First-principles data

2H-tantalum(IV) sulfide, two-dimensional structure, N = 4 layers by rev-vdW-DF2 => density of states within about 0.2 eV of the Fermi level 0.753 states/eV per atom
ordered AlSe0.5S0.5 (space group R3m) by r2SCAN+D4 => calculated band gap 1.57 eV